First-principles data

ScAlTeO6 [#163], tellurium vacancy defect, at the chemical potential limit most favorable to the defect by r2SCAN with HSE06 band edges (remark: further charges may be stable) → formation energy in the +4 charge state with the Fermi level at the valence band maximum 4.69 eV, formation energy in the +3 charge state with the Fermi level at the valence band maximum 5.09 eV, formation energy in the +2 charge state with the Fermi level at the valence band maximum 6.39 eV, formation energy in the +1 charge state with the Fermi level at the valence band maximum 7.98 eV, formation energy in the 0 charge state with the Fermi level at the valence band maximum 9.91 eV, formation energy in the -1 charge state with the Fermi level at the valence band maximum 12.53 eV